DFT results

Task: estimate the DFT (r2SCAN) result for the (001) surface of Pd2Ag5Au2 (space group P-1).
Answer: work function Φ 4.78 eV

Task: estimate the DFT (r2SCAN) result for the (10-10) surface of Nd10In3Te3 (space group P-62m).
Answer: work function Φ 3.64 eV

Q: What does r2SCAN+rVV10 give for the (0001) surface plane of silicon monotelluride (space group R-3m, no. 166)?
A: The work function Φ is 3.88 eV.

Q: What does DFT (r2SCAN) give for the (010) surface plane of Cu1 Ge2 P3 (space group Cc, no. 9)?
A: The work function Φ is 4.89 eV.

Task: estimate the DFT (PBEsol) result for the (21-30) surface plane of lithium vanadium antimonide (Li3V2Sb4) (space group P63/mmc, no. 194).
Answer: work function Φ 3.90 eV

Task: estimate the DFT (r2SCAN) result for the (301) surface of Sr2ZnReO6 (space group I4/m).
Answer: work function Φ 3.73 eV

Task: estimate the DFT (r2SCAN) result for the (001) surface plane of iron gallium germanide (FeGaGe) (space group Fddd, no. 70).
Answer: work function Φ 4.67 eV

Q: What does DFT (r2SCAN) give for the (210) surface plane of intermetallic Fe2Cd (space group Fd-3m, no. 227)?
A: The work function Φ is 3.99 eV.

Task: estimate the DFT (r2SCAN) result for the (20-21) surface plane of intermetallic ThNi5 (space group P6/mmm, no. 191).
Answer: work function Φ 3.87 eV

Q: What does DFT (r2SCAN) give for the (01-12) surface plane of intermetallic GdNi3 (space group R-3m, no. 166)?
A: The work function Φ is 3.64 eV.

Q: What does DFT (r2SCAN) give for the (0001) surface plane of zirconium cobalt germanide (ZrCo6Ge6) (space group P6/mmm, no. 191) (non-spin-polarized)?
A: The work function Φ is 4.93 eV.

Q: What does DFT (r2SCAN) give for the (110) surface plane of MoSi2-type Ti2Zn (space group I4/mmm, no. 139)?
A: The work function Φ is 4.37 eV.

Task: estimate the DFT (r2SCAN) result for the (106) surface of Hf2Zr6Pd3Ag (space group P4/mmm).
Answer: work function Φ 3.90 eV

Task: estimate the DFT (r2SCAN) result for the (110) surface of ThAu2In (space group Fm-3m).
Answer: work function Φ 3.97 eV

Q: What does DFT (r2SCAN) give for the (210) surface plane of intermetallic Mn2VAl (space group Fm-3m, no. 225)?
A: The work function Φ is 4.03 eV.

Q: What does DFT (r2SCAN) give for the (100) surface of CaPtGe (space group P213)?
A: The work function Φ is 3.57 eV.

Q: What does DFT (r2SCAN) give for the (102) surface plane of intermetallic YPtCu (space group Pnma, no. 62)?
A: The work function Φ is 3.44 eV.

Task: estimate the DFT (r2SCAN) result for the (021) surface plane of intermetallic La2Rh2Sn (space group C2/c, no. 15).
Answer: work function Φ 3.14 eV

Task: estimate the DFT (r2SCAN) result for the (001) surface plane of scandium cobalt germanide (Sc2CoGe2) (space group C2/m, no. 12).
Answer: work function Φ 3.76 eV

Task: estimate the r2SCAN+rVV10 result for the (0001) surface plane of dysprosium lead nitride (Dy5Pb3N) (space group P63/mcm, no. 193).
Answer: work function Φ 3.06 eV

Task: estimate the DFT (r2SCAN) result for the (001) surface plane of yttrium hafnium nitride (Y2Hf2N3) (space group C2/m, no. 12).
Answer: work function Φ 3.75 eV

Q: What does DFT (r2SCAN) give for the (116) surface plane of manganese gallium silicide (Mn5Ga2Si) (space group I4/mmm, no. 139)?
A: The work function Φ is 4.43 eV.

Task: estimate the DFT (r2SCAN) result for the (110) surface plane of intermetallic YCoNi (space group Imma, no. 74).
Answer: work function Φ 3.16 eV

Task: estimate the DFT (r2SCAN) result for the (101) surface plane of titanium molybdenum carbide (Ti2MoC2) (space group C2/m, no. 12).
Answer: work function Φ 4.22 eV